Simulation summary

r2SCAN gives SrIrPdGe$_2$ (space group I$\bar{4}$m2, #119) a formation enthalpy of -0.68 eV/atom.
r2SCAN+rVV10 predicts that CsHoSnCl$_6$ (space group P312, #149) has a formation enthalpy of -2.12 eV/atom.
r2SCAN gives BaAgSn3 (space group I4mm) a formation enthalpy of -0.44 eV/atom.
r2SCAN gives ZrTi$_2$NiPd$_3$As$_4$ (space group Pm, #6) a formation enthalpy of -0.80 eV/atom.
r2SCAN predicts that LiPd4P2 (space group Cmmm) has a formation enthalpy of -0.58 eV/atom.
r2SCAN+rVV10 gives Rb4Tl3AgCl8 (space group R-3m) a formation enthalpy of -1.63 eV/atom.
r2SCAN gives Rb$_3$Ba$_2$PuO$_6$ (space group C2/m, #12) a formation enthalpy of -2.48 eV/atom.
r2SCAN+rVV10 predicts that C$_3$H$_5$F$_5$O$_2$S (space group P2$_1$/c, #14) has a formation enthalpy of -1.06 eV/atom.